m-zirconia, vacancy–Al complex (Va_O–Al_Zr), charge +2, spin 1/2, on the O site with 3 Zr at a mean 2.09 Å, about C1 symmetry, nucleus: Zr with 7 O at 2.04 to 2.28 Å, 4.73 Å from the atom with the most spin by r2SCAN on HSE06 geometries → quadrupole interaction constant eQV_zz/h for zirconium-91 -26.7 MHz, local spin population from Voronoi analysis 0.003 electrons
HfZrO4 in Pc, W on Hf's site next to a vacancy of Zr, polar orthorhombic phase, Hf and Zr in alternate (001) planes, charge -3, spin 1/2, about C1 symmetry, nucleus: Zr with 7 O at 2.03 to 2.26 Å, 3.75 Å from the atom with the most spin by PBEsol on HSE06 geometries (remark: not checked against measurements; the sign means little, as η is near 1) → quadrupole interaction constant eQV_zz/h for zirconium-91 31.9 MHz
zircon (ZrSiO4), H–La complex (H_i–La_Zr), charge +2, spin 1, about C1 symmetry, nucleus: Zr with 8 O at 2.05 to 2.31 Å, 8.31 Å from the atom with the most spin by DD-PBE0 on HSE06 geometries (remark: the defect's images may have set the spin's place) → quadrupole interaction constant eQV_zz/h for zirconium-91 -27.1 MHz, local spin population from Voronoi analysis -0.014 electrons